DFT results

Ba2Ac2Mn4O11 [Cmmm]
functional: r2SCAN+U
field gradient Vzz (Ba): 6.08 ×10²¹ V/m²
field gradient's asymmetry (Ba): 0.66
quadrupole coupling size (Ba): 34.7 MHz
highest NQR line (Ba): 18.6 MHz
field gradient Vzz (Ac): -11.0 ×10²¹ V/m²
field gradient's asymmetry (Ac): 0.46

Ca2YbCu2O4Br2 [I4/mmm]
functional: r2SCAN+U+rVV10
field gradient Vzz (Br): -2.54 ×10²¹ V/m²
field gradient's asymmetry (Br): 0.03
quadrupole coupling size (Br): 19.0 MHz
highest NQR line (Br): 9.48 MHz

Ni$_5$ZnSb [P4/mmm]
functional: DFT-r2SCAN
field gradient Vzz (Zn): -0.91 ×10²¹ V/m²
field gradient's asymmetry (Zn): 0.00
quadrupole coupling size (Zn): 2.68 MHz
highest NQR line (Zn): 0.803 MHz
field gradient Vzz (Sb): -9.81 ×10²¹ V/m²
field gradient's asymmetry (Sb): 0.00

CuMn4AlSe8 [F-43m]
functional: DFT-r2SCAN
field gradient Vzz (Cu): 0.00 ×10²¹ V/m²
field gradient Vzz (Mn): 0.54 ×10²¹ V/m²
field gradient's asymmetry (Mn): 0.00
quadrupole coupling size (Mn): 4.32 MHz
highest NQR line (Mn): 1.30 MHz
field gradient Vzz (Al): 0.00 ×10²¹ V/m²

Au4In3Ge [Pmm2]
functional: DFT-r2SCAN
field gradient Vzz (Ge): 3.24 ×10²¹ V/m²
field gradient's asymmetry (Ge): 0.20
quadrupole coupling size (Ge): 15.3 MHz
highest NQR line (Ge): 2.55 MHz

BaCu(SeO$_3$)$_2$ [C2/c]
functional: DFT-r2SCAN
field gradient Vzz (Ba): -5.35 ×10²¹ V/m²
field gradient's asymmetry (Ba): 0.64
quadrupole coupling size (Ba): 30.5 MHz
highest NQR line (Ba): 16.3 MHz
field gradient Vzz (Cu): -5.65 ×10²¹ V/m²
field gradient's asymmetry (Cu): 0.29

BaNi$_2$Ga$_2$ [Fddd]
functional: DFT-r2SCAN
field gradient Vzz (Ba): -10.3 ×10²¹ V/m²
field gradient's asymmetry (Ba): 0.92
quadrupole coupling size (Ba): 58.8 MHz
highest NQR line (Ba): 33.3 MHz
field gradient Vzz (Ni): 1.04 ×10²¹ V/m²
field gradient's asymmetry (Ni): 0.87

RhPdSn$_6$ [C2/m]
functional: DFT-r2SCAN
field gradient Vzz (Rh): 3.93 ×10²¹ V/m²
field gradient's asymmetry (Rh): 0.09
field gradient Vzz (Pd): 3.20 ×10²¹ V/m²
field gradient's asymmetry (Pd): 0.00
quadrupole coupling size (Pd): 51.1 MHz
highest NQR line (Pd): 15.3 MHz

K$_3$I$_2$Br [P$\bar{3}$m1]
functional: r2SCAN+rVV10
field gradient Vzz (I): 2.12 ×10²¹ V/m²
field gradient's asymmetry (I): 0.00
quadrupole coupling size (I): 35.3 MHz
highest NQR line (I): 10.6 MHz
field gradient Vzz (Br): -2.29 ×10²¹ V/m²
field gradient's asymmetry (Br): 0.00

FrNa2NbO4 [I-42m]
functional: DFT-r2SCAN
field gradient Vzz (Nb): -3.95 ×10²¹ V/m²
field gradient's asymmetry (Nb): 0.00
quadrupole coupling size (Nb): 30.6 MHz
highest NQR line (Nb): 5.10 MHz
field gradient Vzz (O): -1.36 ×10²¹ V/m²
field gradient's asymmetry (O): 0.58

La$_4$GaTe$_3$ [P2/c]
functional: r2SCAN+rVV10
field gradient Vzz (Ga): 0.45 ×10²¹ V/m²
field gradient's asymmetry (Ga): 0.53
quadrupole coupling size (Ga): 1.88 MHz
highest NQR line (Ga): 0.982 MHz

CeCl₄I₂K₂ [C2/m]
functional: r2SCAN+rVV10
field gradient Vzz (K): 0.30 ×10²¹ V/m²
field gradient's asymmetry (K): 0.14
quadrupole coupling size (K): 0.434 MHz
highest NQR line (K): 0.218 MHz
field gradient Vzz (Ce): 9.06 ×10²¹ V/m²
field gradient's asymmetry (Ce): 0.46